DFT results

Q: What does DFT-r2SCAN give for Sc3RuC4 (Immm)?
A: The calculated density is 5.13 g/cm3, the formation energy with respect to competing phases is -93 meV/atom, the cohesion energy is 6.69 eV atom⁻¹ and the N(E_F) is 0.32 per eV per atom.

Q: What does DFT-r2SCAN give for FeGaB (P-6m2)?
A: The calculated density is 6.70 g/cm3, the formation energy with respect to competing phases is 68 meV/atom, the cohesion energy is 4.67 eV atom⁻¹ and the N(E_F) is 0.25 per eV per atom.

Q: What does DFT-PBEsol give for V2CrH6 (Immm)?
A: The calculated density is 4.99 g/cm3, the formation energy with respect to competing phases is 12 meV/atom and the N(E_F) is 0.43 per eV per atom.

Task: estimate the r2SCAN+rVV10 result for CoSb2Te5 (P-3).
Answer: calculated density 6.47 g/cm3, formation energy with respect to competing phases 47 meV/atom, cohesion energy 2.99 eV atom⁻¹ and N(E_F) 0.29 per eV per atom

Q: What does r2SCANh give for CrTiO4 (Cmmm)?
A: The calculated density is 4.57 g/cm3 and the formation energy with respect to competing phases is 60 meV/atom.

Task: estimate the DFT-r2SCAN result for Sr3O2 (P-3m1).
Answer: calculated density 4.25 g/cm3, formation energy with respect to competing phases 135 meV/atom, cohesion energy 4.46 eV atom⁻¹ and N(E_F) 0.43 per eV per atom

Task: estimate the DFT-r2SCAN result for CuGaO3 (R3c).
Answer: calculated density 6.31 g/cm3, formation energy with respect to competing phases 53 meV/atom and cohesion energy 4.35 eV atom⁻¹

Q: What does r2SCAN+rVV10 give for Y2BiO5 (P21/c)?
A: The calculated density is 6.70 g/cm3, the formation energy with respect to competing phases is 17 meV/atom and the cohesion energy is 6.10 eV atom⁻¹.

Task: estimate the DFT-r2SCAN result for NaMnFeO5 (Cmc21).
Answer: calculated density 4.23 g/cm3, formation energy with respect to competing phases 58 meV/atom and cohesion energy 4.54 eV atom⁻¹

Q: What does r2SCAN+rVV10 give for NiSi2Se5F (Pc)?
A: The calculated density is 4.16 g/cm3, the formation energy with respect to competing phases is 74 meV/atom and the cohesion energy is 4.01 eV atom⁻¹.

Q: What does DFT-r2SCAN give for SrGaS3 (P-1)?
A: The calculated density is 3.56 g/cm3, the formation energy with respect to competing phases is 87 meV/atom and the cohesion energy is 4.07 eV atom⁻¹.

Q: What does DFT-r2SCAN give for LaScHfO5 (Pnma)?
A: The calculated density is 7.22 g/cm3, the formation energy with respect to competing phases is 91 meV/atom and the cohesion energy is 7.33 eV atom⁻¹.

Q: What does rev-vdW-DF2 give for Mg3Sb2S (P-6m2)?
A: The calculated density is 3.34 g/cm3, the formation energy with respect to competing phases is 231 meV/atom and the N(E_F) is 0.29 per eV per atom.

Task: estimate the r2SCAN+rVV10 result for ScB3S6 (P-6c2).
Answer: calculated density 2.00 g/cm3, formation energy with respect to competing phases 62 meV/atom and cohesion energy 5.01 eV atom⁻¹

As measured, ThC (Fm-3m) has a density of 10.7 g/cm³.
Task: estimate the DFT-PBEsol result for thorium(IV) carbide (P-3m1).
Answer: calculated density 11.06 g/cm3, formation energy with respect to competing phases 53 meV/atom and N(E_F) 0.67 per eV per atom

Q: What does r2SCAN+rVV10 give for MgFeAlS4 (P3m1)?
A: The calculated density is 2.74 g/cm3 and the cohesion energy is 4.33 eV atom⁻¹.

Q: What does DFT-r2SCAN give for Zn2O (P21)?
A: The calculated density is 6.26 g/cm3, the formation energy with respect to competing phases is 46 meV/atom, the cohesion energy is 2.97 eV atom⁻¹ and the N(E_F) is 0.09 per eV per atom.

Task: estimate the r2SCAN+rVV10 result for HgCd2BeTe4 (I-4).
Answer: calculated density 6.32 g/cm3, formation energy with respect to competing phases 17 meV/atom and cohesion energy 2.56 eV atom⁻¹

Task: estimate the DFT-r2SCAN result for chromium ditelluride (Pa-3).
Answer: calculated density 6.69 g/cm3, formation energy with respect to competing phases 69 meV/atom, cohesion energy 2.99 eV atom⁻¹ and N(E_F) 0.57 per eV per atom

Q: What does DFT-r2SCAN give for MnPdZn (P4/mmm)?
A: The calculated density is 8.72 g/cm3, the formation energy with respect to competing phases is 28 meV/atom, the cohesion energy is 3.33 eV atom⁻¹ and the N(E_F) is 0.30 per eV per atom.

Q: What does DFT-r2SCAN give for Al2N (Pm)?
A: The calculated density is 3.00 g/cm3, the formation energy with respect to competing phases is 48 meV/atom, the cohesion energy is 5.03 eV atom⁻¹ and the N(E_F) is 0.12 per eV per atom.

Q: What does r2SCAN+U give for Mg2Cd5FeSn4O16 (P1)?
A: The calculated density is 6.34 g/cm3 and the formation energy with respect to competing phases is 4 meV/atom.

Q: What does r2SCAN+U+rVV10 give for CsFe12Si16O48 (C2)?
A: The calculated density is 3.40 g/cm3 and the formation energy with respect to competing phases is 31 meV/atom.

Q: What does r2SCAN+rVV10 give for ScInSe3 (P63mc)?
A: The calculated density is 4.95 g/cm3, the formation energy with respect to competing phases is 24 meV/atom and the cohesion energy is 4.29 eV atom⁻¹.